Simulation summary

[r2SCAN+rVV10] Sr-Pd-Au-Ga compound Sr2Pd3AuGa4 [P-4m2], point defect In_Ga (site 1 of 3), 1/16 substitution: substitution energy = 0.15 eV
[HSE06] MoNbHf4C2N4 [P1]: density of states within about 0.4 eV of the Fermi level = 0.285 states/eV per atom, energy of mixing from Hf4NbMoN6 and Hf4NbMoC6 in the Amm2 structure = -6.588 meV/atom
[revTPSS] rock salt tin selenide [Fm-3m], point defect I_Se, 1/16 substitution (remark: doubtful: it includes the strain energy of another functional's geometry): substitution energy = 1.00 eV
[r2SCAN] In2GaBSb4 [Pmm2], Pb substituting for In, 1 in 8: lattice constant a = 4.348 Å, lattice constant b = 8.606 Å, lattice constant c = 6.235 Å, mean distance from the doped site to its 4 nearest neighbours = 2.891 Å, change in volume per atom = 1.046 %
[SCAN+rVV10] lanthanum fluoride molybdate (LaMoO4F) [C2/m], point defect P_O (site 1 of 3), 1/16 substitution: net spin moment of the cell = 1.001 μB, largest spin moment on one atom = 0.357 μB
[PBEsol] TiCu3O4 (titanium copper oxide) [Cm], (010) surface, film thickness 7.3 Å: theoretical band gap = 0.00 eV; vs experiment: bulk TiCu3O4 (phase not stated): optical gap 2.15 eV (powder, Tauc plot with exponent 1/2, UV-Vis DRS Tauc plot)
[PBEsol] Rb2PuCl6 [P-3m1], (10-10) surface, 18.8 Å film: ionization energy = 5.16 eV
[r2SCAN] VMoF6 [R-3]: largest spin moment on one atom = 1.925 μB